With DFT (PBEsol), we obtain for delafossite AgInO2 (space group R-3m) (+1% uniaxial strain along [11-20]) a strain-induced change in total energy of 0.480 meV per atom and a uniaxial tensile stress (negative in compression) of 1.276 GPa.
Calculations on ordered In₀.₆Al₀.₄P (space group I4̄m2, No. 119) with r2SCAN meta-GGA (remark: without LO-TO splitting) yield a highest phonon wavenumber at q = 0 (without LO–TO splitting) of 431 1/cm.